Cu$_3$AgIn$_3$Sn in Pmm2, no. 25
functional: DFT-PBEsol
remark: doubtful
DOS within ~0.4 eV of E$_F$: 0.287 states/eV per atom

Sc4InN3 in P63/mmc, neutral Sc-on-In antisite, 48-atom cell
functional: r2SCAN+SOC
DOS within ~0.4 eV of E$_F$: 0.357 states/eV per atom

CuMnTe$_2$ in P$\bar{4}$m2, no. 115, Cd on the Mn site (Cd$_{Mn}$), with 10% cadmium
functional: DFT-r2SCAN
DOS within ~0.4 eV of E$_F$: 0.468 states/eV per atom
spin polarization around the Fermi energy: 57.12 %
total magnetic moment per cell: 35 μ_B
largest atomic spin magnetic moment: 4.308 μ_B

LaRuAsO in P4/nmm, no. 129, Zr on the La site (Zr$_{La}$), with 12.5% zirconium
functional: DFT-r2SCAN
DOS within ~0.4 eV of E$_F$: 0.235 states/eV per atom